Simulation summary

We ran HSE on the (Ti_Hf–Si_Hf) defect complex in monoclinic hafnium oxide (most favourable atomic arrangement for each defect charge) (remark: not checked against measurements) and found that its relaxation volume (charge -1, Fermi level at the valence band top) is -0.5 Å³ and its relaxation volume (charge -1, Fermi level at the conduction band bottom) is -0.5 Å³.